Crystal	Space group	Functional	Result
As3 Cs1 Si1 Zn2	P4$_{2}$/mmc	DFT-r2SCAN	bulk modulus B 52 GPa
Lu1 Nd1 O7 Ti2	Ima2	r2SCAN+U	formation enthalpy -3.61 eV atom⁻¹